Computed values

Rh substituting for Al at the asymmetric 52.2° grain boundary (3 -4 0)/(2 -11 10) (Σ75) in CsCl-type RhAl, lowest arrangement found, 6.01 antisite atoms per nm²; RPBE (remark: not checked against measurements; a lower structure may exist); mean energy change per antisite atom on segregation from a substitutional site in bulk RhAl (negative if bound) -0.78 eV
Mn_Rh at the RhAl(110)/α-quartz SiO2(0001) coincidence interface with O-terminated SiO2, areal solute density 1/1.25 nm⁻², commensurate 10:6 surface cells, θ = 0°, ε(SiO2) = 0.9%, -1.1%; DFT (r2SCAN) (remark: not checked against measurements; an idealized interface, with no sites tried inside the SiO2; the partner has distorted); E_seg,min (from a substitutional site in bulk RhAl, negative if bound) -3.51 eV